ZrSiO4 (space group I41/amd), Ir on Si's site by HSE06 (remark: spin-orbit coupling matters here, and is left out; less sure for a partly filled d or f shell; an unsure finite-size correction; the host's gap may be too narrow) → (−4/−5) CTL above the VBM 5.71 eV, (−4/−5) CTL below the CBM 0.75 eV
one Fe atom on free-standing monolayer 1H-MoSe2 with a vacancy of one Mo and three of its Se neighbours (cut from the upper face), where it lands from above, in a periodic sheet of 77 atoms by HSE06+rVV10 on r2SCAN+rVV10 geometries → HOMO energy relative to the vacuum level on the atom's side -5.34 eV, ε_LUMO relative to E_vac on the atom's side -4.52 eV
O-site F dopant in low-density a-InGaZnO₄ (4.75 g/cc), at an O site originally bonded to Ga at 1.80 Å, Zn at 1.91 Å, Zn at 2.10 Å by r2SCAN (remark: a learned potential made the glass; not checked against measurements; one site in one model) → Fermi level, counted upwards from the conduction band minimum, at which the ion takes two electrons and parts into a neutral O vacancy and a distant ion (charge +1) 0.36 eV
•In≡As2O dangling bond with an added F, near the Al₂O₃/InAs(001) interface with In termination, 0.5 Å into the InAs from interface 2, the lower cation-terminated (001) face of InAs against Al2O3 by HSE06 (remark: one site in one model; the site was built around H, so may be tight; a lower structure may be missing; the passivant also bonds to other atoms; includes a wider rearrangement of the stack; not checked against measurements) → binding energy of F relative to a free F atom (positive if bound), charge state 0 before and after binding 4.85 eV
the reaction Ti(N(CH3)2)2Cl2* → Ti(CH3NCH2)(N(CH3)2)Cl2* + H* on Al-terminated Al3Ti(110) precovered with 7.1 CH3 per nm², 1.4 nm² cell by r2SCAN+rVV10//rev-vdW-DF2 (remark: the same calculation in rev-vdW-DF2 missed its lab check on clean surfaces' barriers; the layer has a lower arrangement that the search missed; the program warned about an electronic state; the search may have missed a lower arrangement of the layer; the layer is metastable; it binds differently on the clean surface) → transition-state energy relative to that on the clean surface, both referenced to the gas phase 2.06 eV
zinc-blende InP (space group F-43m), Cd on In's site, in its lowest form at each charge by HSE06 → principal value of the isotropic elastic dipole tensor, P, for q = -1 and EF = E_VBM (positive = expansive) -0.1 eV
clean Co(0001) surface, F atom (in F4W; bonded to W; one of 2 alike) of the adsorbed product of the step WF5* → WF4* + F* (earlier: WF6 dissociates at its bond to F), coverage 1.19 per nm² by r2SCAN ΔSCF on r2SCAN+rVV10 geometries (remark: not checked against measurements; the product may have lower forms) → F 1s BE shift (after adding the work function of the surface without adsorbates, reference: F attached to W in WF₆ vapor) -3.85 eV, F 1s BE shift, initial-state part (adsorbate-free surface WF added, reference: F bonded to W in gas-phase WF₆) -0.96 eV, F 1s BE shift due to final-state effects, referenced to F bound to W in WF₆ vapor (WF of the adsorbate-free surface added to the BE) -2.89 eV
the aqueous reaction H2O2 + SiH(OH)2(NHSiH3) → SiH3(NH2) + SiH(OH)2(OOH), undissociated molecules at 1 mol/L in pure water, no explicit solvent by r2SCAN-D4/SMD//B3LYP-D4 (remark: checked against only a few measurements) → ΔG at 25 °C -17.9 kJ/mol
monoclinic HfO₂, La-W pair (La_Hf–W_Hf), charge 0, spin 1/2, about C1 symmetry, nucleus: O with 1 W at 1.94 Å and 2 Hf at 2.16 to 2.17 Å, 1.94 Å from the atom with the most spin by HSE06 → ¹⁷O principal hyperfine coupling constant (smallest in magnitude) 6.83 MHz, ¹⁷O A-tensor eigenvalue of intermediate magnitude -8.44 MHz, largest-magnitude principal value of the ¹⁷O hyperfine tensor 10.4 MHz, core-polarisation term of the isotropic ¹⁷O HFCC 1.44 MHz
individual Os atom on the (100) surface of Pd by PBEsol → minimum adatom–Pd distance at the TS of the lowest-barrier hop 2.34 Å, height above the topmost atom of the clean surface at the saddle point of the lowest-barrier hop 1.65 Å, Bader charge in the transition state (TS) of the easiest hop 0.22 e, abs(ms) of the adatom from Hirshfeld partitioning, saddle point of the lowest-barrier hop 2.74 Bohr magnetons
amorphous Ga-Zn oxide (Ga:Zn = 5:1), Ga atom (bonded to 4 O; 3.74 Å from the defect) at interstitial H (charge -1; as a hydroxyl; nearest metals Zn at 2.5 Å, Ga at 2.5 Å, Ga at 2.6 Å, Ga at 2.6 Å and Ga at 2.8 Å) by r2SCAN (remark: such values missed their lab check; a learned potential made the glass; metals trap two of the electrons) → NQCC C_Q for Ga-71 -17.5 MHz, η (EFG) 0.67
amorphous oxide with a metal composition of In:Ga:Zn = 2:1:3, O atom (bonded to 1 In, 1 Ga and 2 Zn; 2.90 Å from the defect) at an O vacancy holding one H (charge -1; as H on metal; the missing O was bonded to 3 In and 1 Zn; nearest metals In at 2.0 Å, Zn at 2.4 Å, In at 2.4 Å, In at 2.5 Å and Zn at 2.9 Å) by LAK on r2SCAN geometries (remark: such values missed their lab check; a learned potential made the glass; metals trap two of the electrons, and in HSE06 such forms are almost never as stable as charge +1; includes a lasting rearrangement of the glass) → oxygen-17 quadrupolar coupling C_Q -1.86 MHz